Computed values

When a slab cut parallel to the (001) plane of intermetallic Ta4Mo (approx. thickness: 8 Å, orientation: {100} (parent cubic basis), substitution: Zr for outermost Ta) is calculated with DFT-LDA (remark: doubtful: a missing or small moment may come from starting with too little spin, or none), the net magnetic moment μ is 0.00 Bohr magnetons per atom.
When BaCuAg2In [I4mm] is calculated with PET-OMat-S (machine-learned potential), the Voigt–Reuss–Hill shear modulus is 10.15 GPa, the Young's modulus (Voigt–Reuss–Hill average) is 28.40 GPa, the elastic stiffness c11 is 74.95 GPa, the elastic stiffness c12 is 25.13 GPa, the elastic stiffness c13 is 41.59 GPa and the elastic stiffness c33 is 55.99 GPa.